Task: estimate the PBE result for WIrO4 (Cmmm).
Answer: unit-cell parameter a 6.605 Å, lattice parameter b 6.760 Å, c 3.047 Å, theoretical density 10.74 g/cm³, average nearest-neighbor distance 1.987 Å and shortest nearest-neighbor distance 1.942 Å